Q: What does r2SCAN give for Fe3Ge [I4/mmm]?
A: The interband imaginary permittivity ε″ at 0.5 eV is 38, the interband imaginary permittivity ε″ at 0.75 eV is 25, the interband imaginary permittivity ε″ at 1 eV is 18, the interband imaginary permittivity ε″ at 1.25 eV is 18, the interband imaginary permittivity ε″ at 1.5 eV is 22 and the interband imaginary permittivity ε″ at 2 eV is 15.

Task: estimate the r2SCAN result for CuPS [Pnma].
Answer: interband imaginary permittivity ε″ at 0.5 eV 1.5, interband imaginary permittivity ε″ at 0.75 eV 2.0, interband imaginary permittivity ε″ at 1 eV 2.1, interband imaginary permittivity ε″ at 1.25 eV 2.7, interband imaginary permittivity ε″ at 1.5 eV 3.0 and interband imaginary permittivity ε″ at 2 eV 4.5

Q: What does r2SCAN give for the lanthanum nickel silicide La2NiSi [Amm2, no. 38]?
A: The interband imaginary permittivity ε″ at 0.5 eV is 56, the interband imaginary permittivity ε″ at 0.75 eV is 48, the interband imaginary permittivity ε″ at 1 eV is 33, the interband imaginary permittivity ε″ at 1.25 eV is 28, the interband imaginary permittivity ε″ at 1.5 eV is 26 and the interband imaginary permittivity ε″ at 2 eV is 25.

Task: estimate the r2SCAN result for SrPd6SiAs3 [P-6m2, no. 187].
Answer: interband imaginary permittivity ε″ at 3 eV 9.9 and interband imaginary permittivity ε″ at 5 eV 6.7

Task: estimate the r2SCAN result for Ca2Ag2Sn3 [Cmcm].
Answer: interband imaginary permittivity ε″ at 0.5 eV 20, interband imaginary permittivity ε″ at 0.75 eV 15, interband imaginary permittivity ε″ at 1 eV 12, interband imaginary permittivity ε″ at 1.25 eV 13, interband imaginary permittivity ε″ at 1.5 eV 12 and interband imaginary permittivity ε″ at 2 eV 21

Task: estimate the r2SCAN result for intermetallic Ti2Au3Zn3 [R3m, no. 160].
Answer: interband imaginary permittivity ε″ at 3 eV 20 and interband imaginary permittivity ε″ at 5 eV 13

Task: estimate the r2SCAN result for the dysprosium platinum silicide DyPtSi [Pnma, no. 62].
Answer: interband imaginary permittivity ε″ at 3 eV 11 and interband imaginary permittivity ε″ at 5 eV 9.2

Task: estimate the r2SCAN result for Sr3InGaSn2 [Imm2].
Answer: interband imaginary permittivity ε″ at 3 eV 12 and interband imaginary permittivity ε″ at 5 eV 5.3

Task: estimate the r2SCAN+rVV10 result for Y8Bi3AsTe4 [R-3m, no. 166].
Answer: interband imaginary permittivity ε″ at 3 eV 8.8 and interband imaginary permittivity ε″ at 5 eV 10

Task: estimate the r2SCAN+rVV10 result for La4Sb2AsSe [P2/m, no. 10].
Answer: interband imaginary permittivity ε″ at 3 eV 9.0 and interband imaginary permittivity ε″ at 5 eV 7.9

Task: estimate the r2SCAN result for intermetallic Sc3Sn2 [P4/mbm, no. 127].
Answer: interband imaginary permittivity ε″ at 3 eV 11 and interband imaginary permittivity ε″ at 5 eV 10

Task: estimate the r2SCAN result for intermetallic Sc2Ni3Zn [P63/mmc, no. 194].
Answer: interband imaginary permittivity ε″ at 0.5 eV 55, interband imaginary permittivity ε″ at 0.75 eV 47, interband imaginary permittivity ε″ at 1 eV 44, interband imaginary permittivity ε″ at 1.25 eV 36, interband imaginary permittivity ε″ at 1.5 eV 35 and interband imaginary permittivity ε″ at 2 eV 23